Simulation summary

r2SCAN+rVV10 predicts that an F atom (bonded to Zr of the surface) of reacted CF2 (split into CHFO (with OH from the slab, on Zr) and F (on Zr)) on hydroxylated monoclinic ZrO2(-111) surface (4.5 bridging OH/nm²) (coverage 0.75 × 10¹⁴ cm⁻²) (remark: other products may be lower) has a F–Zr bond length to the surface of 2.00 angstrom and a height above the topmost non-hydrogen atom of the adsorbate-free surface of 0.8 angstrom.